Simulation summary

We ran hybrid DFT (HSE06) on Mg on In's site near the interface of amorphous HfO2 on amorphous In3GaZn2O8 (1.1 Å into the amorphous In3GaZn2O8 from interface 2, at a site bonded to 6 O) (remark: one site in one model; the glass itself may hold the carrier; involves a charge at which the stack's own anions bond to each other; not converged with the cell's size; this method missed its lab check) and found that its Fermi level above the amorphous In3GaZn2O8 VBM at which charge states +1 and -1 have equal formation energy is 1.39 eV, its conduction band minimum of amorphous In3GaZn2O8 minus the (+1/-1) charge transition level is 0.88 eV, its Fermi level above the amorphous HfO2 VBM at which charge states +1 and -1 have equal formation energy is 1.39 eV and its conduction band minimum of amorphous HfO2 minus the (+1/-1) charge transition level is 4.16 eV.

We ran hybrid DFT (HSE06) on nitrogen substituting for oxygen near the interface of amorphous Al2O3 on amorphous In3GaZn2O8 (2.4 Å deep in a-In3GaZn2O8, measured from interface 1) (remark: one site in one model; a metastable level; the glass itself may hold the carrier; includes a wider rearrangement of the stack; this method missed its lab check) and found that its Fermi level above the amorphous In3GaZn2O8 VBM at which charge states +4 and +3 have equal formation energy is 1.97 eV, its Fermi level above the amorphous In3GaZn2O8 VBM at which charge states +3 and +2 have equal formation energy is 1.75 eV, its Fermi level above the amorphous In3GaZn2O8 VBM at which charge states +2 and +1 have equal formation energy is 2.10 eV and its Fermi level above the amorphous In3GaZn2O8 VBM at which charge states +1 and 0 have equal formation energy is 1.53 eV.